Rb3TlO2 (Pmmn)
functional: r2SCAN+rVV10 shifted to the HSE06 gap
static refractive index n(0): 2.01
ε∞: 4.04
real refractive index (589 nm): 1.86
long-wavelength refractive-index anisotropy: 0.054
birefringence value (Δn) at λ = 589 nm: 0.956
threshold energy for direct absorption of 1 per micrometer: 1.71 eV

AgGa3 (Pm-3m)
functional: r2SCAN
mean Bader charge on silver atoms: -0.18 e
mean Bader charge on gallium atoms: 0.06 e

KGdSeS (R3m)
functional: r2SCAN+rVV10 shifted to the HSE06 gap
n⊥c (λ = 589 nm): 2.44
nc(589 nm): 2.27

vanadium disulfide (R-3m)
functional: r2SCAN+rVV10
average volume per atom: 18.1 Å^3/atom

AgCu2TiS4 (I-42m)
functional: r2SCAN
local magnetic moment on Ag: 0.06 μB
local magnetic moment on Cu: 0.18 μB
local magnetic moment on S: 0.07 μB

Ca2Au3As (Fmmm)
functional: r2SCAN
real part of the dielectric function at 633 nm: -0.99
optical dielectric constant (imaginary part, 633 nm): 14

CaLaSi3 (Cmcm)
functional: r2SCAN
G-modulus: 48.0 GPa
Young's modulus E: 118 GPa
Poisson's ratio: 0.23
calculated density: 3.90 g/cc
bulk modulus (K): 73.1 GPa
elastic anisotropy (universal index): 0.17

C14 ReBe2
functional: r2SCAN
shortest Be–Be distance: 2.15 Å
nearest-neighbour Re–Be distance: 2.54 Å